Calculated properties

We ran HSE on a K_i center in cubic cesium potassium antimonide and found that its (0/+) CTL above the VBM is 1.76 eV and its (0/+) CTL below the CBM is 0.01 eV.